Simulation summary

Crystal; Space group; Case; Theory; Remark; Activation energy of diffusion at a fixed vacancy concentration [eV]
Mo3Al; Pm-3n; Bi migration by the vacancy mechanism, on Mo's site, paired with a vacancy of Mo; optB86b-vdW on r2SCAN geometries; "the same calculation in r2SCAN missed its lab check; an upper bound"; 1.95
NbSi2; P6222; tin diffusing by the vacancy mechanism, on Si's site, paired with a vacancy of Si; optB86b-vdW on r2SCAN geometries; the same calculation in r2SCAN missed its lab check; 0.50
TaB2; P6/mmm; Mn migration by the vacancy mechanism, on Ta's site, paired with a vacancy of Ta; RPBE on r2SCAN geometries; "the same calculation in r2SCAN missed its lab check; an upper bound"; 4.93
RuAl; Pm-3m; indium diffusing by the vacancy mechanism, on Ru's site, paired with a vacancy of Ru; optB86b-vdW on r2SCAN geometries; "the same calculation in r2SCAN missed its lab check; an upper bound"; 2.14